According to r²SCAN, interstitial Co in ZrSiO4 (I41/amd) (remark: this charge state isn't settled) has a Q_Bader(Co), q = +2 of 1.30 e.